{"compound": "Ca2SnO4", "space_group": "Pbam, No. 55", "system": "[001] axis strained by -1.5%, remaining dimensions unchanged", "method": "r²SCAN", "strain-induced change in total energy [meV atom⁻¹]": 2.482, "uniaxial stress (+ tensile, − compressive) [GPa]": -4.144}
{"compound": "Cd4SSe2Te", "space_group": "P3m1, No. 156", "system": "(0001) in-plane biaxial strain of +1%", "method": "PET-OMat-S (machine-learned potential)", "strain-induced change in total energy [meV atom⁻¹]": 1.459, "average in-plane normal stress (+ tensile, − compressive) [GPa]": 0.722}